We ran HSE06 hybrid DFT on hole-type charge carriers in Dy3InC (No. 221) and found that its Seebeck coefficient at 300 K and a carrier concentration of 1e+18 cm⁻³ is -30 μV/K, its Seebeck coefficient at 300 K and a carrier concentration of 1e+19 cm⁻³ is -28 μV/K, its Seebeck coefficient at 300 K and a carrier concentration of 1e+20 cm⁻³ is 3 μV/K and its Seebeck coefficient at 300 K and a carrier concentration of 1e+21 cm⁻³ is 50 μV/K.
We ran r²SCAN with spin–orbit coupling on electrons in MgCd2Se2S (Cmc21) and found that its Seebeck coefficient at 300 K and a carrier concentration of 1e+18 cm⁻³ is -274 μV/K, its Seebeck coefficient at 300 K and a carrier concentration of 1e+19 cm⁻³ is -107 μV/K and its Seebeck coefficient at 300 K and a carrier concentration of 1e+20 cm⁻³ is -28 μV/K.
We ran r²SCAN with spin–orbit coupling on conduction electrons in rocksalt hafnium monocarbide (No. 225) (remark: The undoped crystal's own electrons and holes change the coefficient by 10 μV/K or more up to 10²¹ per cm³ at 300 K, up to 10²¹ at 600 K and up to 10²¹ at 900 K, and the second set's often at heavier doping and lower temperature too. Those values hang on the overlap, and on giving electrons and holes the same relaxation time. r2SCAN can close a real gap. HSE06 gives these bands no gap) and found that its Seebeck coefficient at 300 K and a carrier concentration of 1e+18 cm⁻³ is -11 μV/K, its Seebeck coefficient at 300 K and a carrier concentration of 1e+19 cm⁻³ is -11 μV/K, its Seebeck coefficient at 300 K and a carrier concentration of 1e+20 cm⁻³ is -12 μV/K and its Seebeck coefficient at 300 K and a carrier concentration of 1e+21 cm⁻³ is -11 μV/K.
We ran r²SCAN with spin–orbit coupling on conduction electrons in ordered WSe0.5S1.5 (No. 187) (remark: The undoped crystal's own electrons and holes change the coefficient by 10 μV/K or more up to 10¹⁸ per cm³ at 900 K, and the second set's often at heavier doping and lower temperature too. Those values hang on the gap, and on giving electrons and holes the same relaxation time. r2SCAN usually makes a gap too narrow. HSE06 gives these bands a gap of 1.14 eV) and found that its Seebeck coefficient at 300 K and a carrier concentration of 1e+18 cm⁻³ is -564 μV/K, its Seebeck coefficient at 300 K and a carrier concentration of 1e+19 cm⁻³ is -368 μV/K, its Seebeck coefficient at 300 K and a carrier concentration of 1e+20 cm⁻³ is -184 μV/K and its Seebeck coefficient at 300 K and a carrier concentration of 1e+21 cm⁻³ is -59 μV/K.
We ran r²SCAN with spin–orbit coupling on conduction electrons in Nb2Ir2InSb (No. 122) (remark: The undoped crystal's own electrons and holes change the coefficient by 10 μV/K or more up to 10¹⁸ per cm³ at 600 K and up to 10¹⁹ at 900 K, and the second set's often at heavier doping and lower temperature too. Those values hang on the gap, and on giving electrons and holes the same relaxation time. HSE06 gives these bands a gap of 1.00 eV) and found that its Seebeck coefficient at 300 K and a carrier concentration of 1e+18 cm⁻³ is -433 μV/K, its Seebeck coefficient at 300 K and a carrier concentration of 1e+19 cm⁻³ is -248 μV/K, its Seebeck coefficient at 300 K and a carrier concentration of 1e+20 cm⁻³ is -99 μV/K and its Seebeck coefficient at 300 K and a carrier concentration of 1e+21 cm⁻³ is -23 μV/K.
We ran HSE06 hybrid DFT on hole-type charge carriers in RbErO2 (No. 166) and found that its Seebeck coefficient at 300 K and a carrier concentration of 1e+18 cm⁻³ is 757 μV/K, its Seebeck coefficient at 300 K and a carrier concentration of 1e+19 cm⁻³ is 558 μV/K, its Seebeck coefficient at 300 K and a carrier concentration of 1e+20 cm⁻³ is 362 μV/K and its Seebeck coefficient at 300 K and a carrier concentration of 1e+21 cm⁻³ is 176 μV/K.
We ran r²SCAN with spin–orbit coupling on conduction electrons in AlPSe2S2 (No. 16) and found that its Seebeck coefficient at 300 K and a carrier concentration of 1e+18 cm⁻³ is -549 μV/K, its Seebeck coefficient at 300 K and a carrier concentration of 1e+19 cm⁻³ is -353 μV/K, its Seebeck coefficient at 300 K and a carrier concentration of 1e+20 cm⁻³ is -178 μV/K and its Seebeck coefficient at 300 K and a carrier concentration of 1e+21 cm⁻³ is -62 μV/K.
We ran r²SCAN with spin–orbit coupling on conduction electrons in CsReF8 (cesium octafluororhenate(VII)) (No. 129) (remark: The electrons are so heavy that they may hop rather than move in bands, which the calculation assumes) and found that its Seebeck coefficient at 300 K and a carrier concentration of 1e+18 cm⁻³ is -800 μV/K, its Seebeck coefficient at 300 K and a carrier concentration of 1e+19 cm⁻³ is -602 μV/K, its Seebeck coefficient at 300 K and a carrier concentration of 1e+20 cm⁻³ is -403 μV/K and its Seebeck coefficient at 300 K and a carrier concentration of 1e+21 cm⁻³ is -198 μV/K.
We ran r²SCAN with spin–orbit coupling on electrons in NH4AgMoS4 (I-4) (remark: The undoped crystal's own electrons and holes change the coefficient by 10 μV/K or more up to 10¹⁸ per cm³ at 900 K, and the second set's often at heavier doping and lower temperature too. Those values hang on the gap, and on giving electrons and holes the same relaxation time. r2SCAN usually makes a gap too narrow. HSE06 gives these bands a gap of 2.02 eV) and found that its Seebeck coefficient at 300 K and a carrier concentration of 1e+18 cm⁻³ is -603 μV/K, its Seebeck coefficient at 300 K and a carrier concentration of 1e+19 cm⁻³ is -405 μV/K, its Seebeck coefficient at 300 K and a carrier concentration of 1e+20 cm⁻³ is -216 μV/K and its Seebeck coefficient at 300 K and a carrier concentration of 1e+21 cm⁻³ is -88 μV/K.
When holes in GeNb2O6 (C2/c) is calculated with r²SCAN with spin–orbit coupling, the Seebeck coefficient at 300 K and a carrier concentration of 1e+18 cm⁻³ is 632 μV/K, the Seebeck coefficient at 300 K and a carrier concentration of 1e+19 cm⁻³ is 434 μV/K, the Seebeck coefficient at 300 K and a carrier concentration of 1e+20 cm⁻³ is 238 μV/K and the Seebeck coefficient at 300 K and a carrier concentration of 1e+21 cm⁻³ is 70 μV/K.
When conduction electrons in MgMo2O7 (magnesium dimolybdate) (No. 14) is calculated with HSE06 with spin–orbit coupling, the Seebeck coefficient at 300 K and a carrier concentration of 1e+18 cm⁻³ is -695 μV/K, the Seebeck coefficient at 300 K and a carrier concentration of 1e+19 cm⁻³ is -496 μV/K, the Seebeck coefficient at 300 K and a carrier concentration of 1e+20 cm⁻³ is -300 μV/K and the Seebeck coefficient at 300 K and a carrier concentration of 1e+21 cm⁻³ is -117 μV/K.
We ran HSE06 with spin–orbit coupling on conduction electrons in Sr2CaBi2 (No. 164) and found that its Seebeck coefficient at 300 K and a carrier concentration of 1e+18 cm⁻³ is -191 μV/K, its Seebeck coefficient at 300 K and a carrier concentration of 1e+19 cm⁻³ is -66 μV/K and its Seebeck coefficient at 300 K and a carrier concentration of 1e+20 cm⁻³ is -51 μV/K.
When hole-type charge carriers in Ca2TiSnSi2O10 (No. 2) is calculated with HSE06 with spin–orbit coupling, the Seebeck coefficient at 300 K and a carrier concentration of 1e+18 cm⁻³ is 743 μV/K, the Seebeck coefficient at 300 K and a carrier concentration of 1e+19 cm⁻³ is 545 μV/K, the Seebeck coefficient at 300 K and a carrier concentration of 1e+20 cm⁻³ is 348 μV/K and the Seebeck coefficient at 300 K and a carrier concentration of 1e+21 cm⁻³ is 157 μV/K.
We ran HSE06 with spin–orbit coupling on hole-type charge carriers in In2Te2S (No. 109) and found that its Seebeck coefficient at 300 K and a carrier concentration of 1e+18 cm⁻³ is 454 μV/K, its Seebeck coefficient at 300 K and a carrier concentration of 1e+19 cm⁻³ is 270 μV/K, its Seebeck coefficient at 300 K and a carrier concentration of 1e+20 cm⁻³ is 143 μV/K and its Seebeck coefficient at 300 K and a carrier concentration of 1e+21 cm⁻³ is 63 μV/K.
When electrons in Ag2MgSiS4 (I-4) is calculated with HSE06 with spin–orbit coupling, the Seebeck coefficient at 300 K and a carrier concentration of 1e+18 cm⁻³ is -317 μV/K, the Seebeck coefficient at 300 K and a carrier concentration of 1e+19 cm⁻³ is -139 μV/K and the Seebeck coefficient at 300 K and a carrier concentration of 1e+20 cm⁻³ is -37 μV/K.
When electrons in CdPdF6 (R-3) is calculated with HSE06 with spin–orbit coupling, the Seebeck coefficient at 300 K and a carrier concentration of 1e+18 cm⁻³ is -735 μV/K, the Seebeck coefficient at 300 K and a carrier concentration of 1e+19 cm⁻³ is -537 μV/K, the Seebeck coefficient at 300 K and a carrier concentration of 1e+20 cm⁻³ is -339 μV/K and the Seebeck coefficient at 300 K and a carrier concentration of 1e+21 cm⁻³ is -152 μV/K.
When electrons in K2Zr(IO3)6 (R-3) is calculated with r²SCAN with spin–orbit coupling, the Seebeck coefficient at 300 K and a carrier concentration of 1e+18 cm⁻³ is -691 μV/K, the Seebeck coefficient at 300 K and a carrier concentration of 1e+19 cm⁻³ is -492 μV/K, the Seebeck coefficient at 300 K and a carrier concentration of 1e+20 cm⁻³ is -293 μV/K and the Seebeck coefficient at 300 K and a carrier concentration of 1e+21 cm⁻³ is -92 μV/K.
When hole-type charge carriers in α-beryllium dibromide is calculated with r²SCAN with spin–orbit coupling, the Seebeck coefficient at 300 K and a carrier concentration of 1e+18 cm⁻³ is 724 μV/K, the Seebeck coefficient at 300 K and a carrier concentration of 1e+19 cm⁻³ is 526 μV/K, the Seebeck coefficient at 300 K and a carrier concentration of 1e+20 cm⁻³ is 329 μV/K and the Seebeck coefficient at 300 K and a carrier concentration of 1e+21 cm⁻³ is 144 μV/K.
When hole-type charge carriers in HfNiSi (No. 62) is calculated with r²SCAN with spin–orbit coupling (remark: The undoped crystal's own electrons and holes change the coefficient by 10 μV/K or more up to 10²⁰ per cm³ at 300 K, up to 10²¹ at 600 K and up to 10²¹ at 900 K, and the second set's often at heavier doping and lower temperature too. Those values, of which some even have their sign reversed, hang on the overlap, and on giving electrons and holes the same relaxation time. HSE06 gives these bands no gap), the Seebeck coefficient at 300 K and a carrier concentration of 1e+18 cm⁻³ is -44 μV/K, the Seebeck coefficient at 300 K and a carrier concentration of 1e+19 cm⁻³ is -43 μV/K, the Seebeck coefficient at 300 K and a carrier concentration of 1e+20 cm⁻³ is -31 μV/K and the Seebeck coefficient at 300 K and a carrier concentration of 1e+21 cm⁻³ is 36 μV/K.
We ran HSE06 with spin–orbit coupling on hole-type charge carriers in BaO2 (barium dioxide) (No. 15) and found that its Seebeck coefficient at 300 K and a carrier concentration of 1e+18 cm⁻³ is 752 μV/K, its Seebeck coefficient at 300 K and a carrier concentration of 1e+19 cm⁻³ is 554 μV/K, its Seebeck coefficient at 300 K and a carrier concentration of 1e+20 cm⁻³ is 357 μV/K and its Seebeck coefficient at 300 K and a carrier concentration of 1e+21 cm⁻³ is 171 μV/K.
We ran r²SCAN with spin–orbit coupling on hole-type charge carriers in LiSrAl3N4 (strontium lithium aluminum nitride) (No. 2) and found that its Seebeck coefficient at 300 K and a carrier concentration of 1e+18 cm⁻³ is 578 μV/K, its Seebeck coefficient at 300 K and a carrier concentration of 1e+19 cm⁻³ is 380 μV/K, its Seebeck coefficient at 300 K and a carrier concentration of 1e+20 cm⁻³ is 191 μV/K and its Seebeck coefficient at 300 K and a carrier concentration of 1e+21 cm⁻³ is 44 μV/K.
When electrons in SrAlSi5O2N7 (P1) is calculated with HSE06 with spin–orbit coupling, the Seebeck coefficient at 300 K and a carrier concentration of 1e+18 cm⁻³ is -395 μV/K, the Seebeck coefficient at 300 K and a carrier concentration of 1e+19 cm⁻³ is -205 μV/K and the Seebeck coefficient at 300 K and a carrier concentration of 1e+20 cm⁻³ is -64 μV/K.
We ran r²SCAN with spin–orbit coupling on electrons in Ba2ZrTiS6 (R-3m) (remark: The undoped crystal's own electrons and holes change the coefficient by 10 μV/K or more up to 10¹⁸ per cm³ at 300 K, up to 10¹⁹ at 600 K and up to 10²⁰ at 900 K, and the second set's often at heavier doping and lower temperature too. Those values hang on the gap, and on giving electrons and holes the same relaxation time. r2SCAN usually makes a gap too narrow. HSE06 gives these bands a gap of 0.64 eV) and found that its Seebeck coefficient at 300 K and a carrier concentration of 1e+18 cm⁻³ is -289 μV/K, its Seebeck coefficient at 300 K and a carrier concentration of 1e+19 cm⁻³ is -149 μV/K, its Seebeck coefficient at 300 K and a carrier concentration of 1e+20 cm⁻³ is -53 μV/K and its Seebeck coefficient at 300 K and a carrier concentration of 1e+21 cm⁻³ is -38 μV/K.
We ran r²SCAN with spin–orbit coupling on hole-type charge carriers in ordered Mg0.5Cd0.5Se0.5S0.5 (No. 160) and found that its Seebeck coefficient at 300 K and a carrier concentration of 1e+18 cm⁻³ is 482 μV/K, its Seebeck coefficient at 300 K and a carrier concentration of 1e+19 cm⁻³ is 289 μV/K, its Seebeck coefficient at 300 K and a carrier concentration of 1e+20 cm⁻³ is 124 μV/K and its Seebeck coefficient at 300 K and a carrier concentration of 1e+21 cm⁻³ is 50 μV/K.
We ran HSE06 with spin–orbit coupling on hole-type charge carriers in Bi2MgO4 (No. 12) and found that its Seebeck coefficient at 300 K and a carrier concentration of 1e+18 cm⁻³ is 625 μV/K, its Seebeck coefficient at 300 K and a carrier concentration of 1e+19 cm⁻³ is 427 μV/K, its Seebeck coefficient at 300 K and a carrier concentration of 1e+20 cm⁻³ is 235 μV/K and its Seebeck coefficient at 300 K and a carrier concentration of 1e+21 cm⁻³ is 79 μV/K.
We ran HSE06 with spin–orbit coupling on hole-type charge carriers in BaSrTiS4 (No. 11) and found that its Seebeck coefficient at 300 K and a carrier concentration of 1e+18 cm⁻³ is 640 μV/K, its Seebeck coefficient at 300 K and a carrier concentration of 1e+19 cm⁻³ is 441 μV/K, its Seebeck coefficient at 300 K and a carrier concentration of 1e+20 cm⁻³ is 243 μV/K and its Seebeck coefficient at 300 K and a carrier concentration of 1e+21 cm⁻³ is 67 μV/K.
We ran HSE06 with spin–orbit coupling on hole-type charge carriers in wurtzite-derived beryllium silicon nitride and found that its Seebeck coefficient at 300 K and a carrier concentration of 1e+18 cm⁻³ is 617 μV/K, its Seebeck coefficient at 300 K and a carrier concentration of 1e+19 cm⁻³ is 421 μV/K, its Seebeck coefficient at 300 K and a carrier concentration of 1e+20 cm⁻³ is 242 μV/K and its Seebeck coefficient at 300 K and a carrier concentration of 1e+21 cm⁻³ is 103 μV/K.
When conduction electrons in Ca4NiO6 (No. 167) is calculated with r²SCAN+U with spin–orbit coupling, the Seebeck coefficient at 300 K and a carrier concentration of 1e+18 cm⁻³ is -702 μV/K, the Seebeck coefficient at 300 K and a carrier concentration of 1e+19 cm⁻³ is -504 μV/K, the Seebeck coefficient at 300 K and a carrier concentration of 1e+20 cm⁻³ is -309 μV/K and the Seebeck coefficient at 300 K and a carrier concentration of 1e+21 cm⁻³ is -136 μV/K.
We ran r²SCAN with spin–orbit coupling on conduction electrons in gahnite (zinc aluminate) and found that its Seebeck coefficient at 300 K and a carrier concentration of 1e+18 cm⁻³ is -367 μV/K, its Seebeck coefficient at 300 K and a carrier concentration of 1e+19 cm⁻³ is -180 μV/K and its Seebeck coefficient at 300 K and a carrier concentration of 1e+20 cm⁻³ is -53 μV/K.
We ran HSE06 with spin–orbit coupling on conduction electrons in BaSrTiSe4 (No. 11) and found that its Seebeck coefficient at 300 K and a carrier concentration of 1e+18 cm⁻³ is -521 μV/K, its Seebeck coefficient at 300 K and a carrier concentration of 1e+19 cm⁻³ is -326 μV/K, its Seebeck coefficient at 300 K and a carrier concentration of 1e+20 cm⁻³ is -156 μV/K and its Seebeck coefficient at 300 K and a carrier concentration of 1e+21 cm⁻³ is -38 μV/K.
When hole-type charge carriers in BaYAgSe2S (No. 63) is calculated with r²SCAN with spin–orbit coupling, the Seebeck coefficient at 300 K and a carrier concentration of 1e+18 cm⁻³ is 442 μV/K, the Seebeck coefficient at 300 K and a carrier concentration of 1e+19 cm⁻³ is 253 μV/K, the Seebeck coefficient at 300 K and a carrier concentration of 1e+20 cm⁻³ is 115 μV/K and the Seebeck coefficient at 300 K and a carrier concentration of 1e+21 cm⁻³ is 46 μV/K.
We ran HSE06 with spin–orbit coupling on hole-type charge carriers in YAg3Se3 (No. 148) and found that its Seebeck coefficient at 300 K and a carrier concentration of 1e+18 cm⁻³ is 478 μV/K, its Seebeck coefficient at 300 K and a carrier concentration of 1e+19 cm⁻³ is 298 μV/K, its Seebeck coefficient at 300 K and a carrier concentration of 1e+20 cm⁻³ is 173 μV/K and its Seebeck coefficient at 300 K and a carrier concentration of 1e+21 cm⁻³ is 48 μV/K.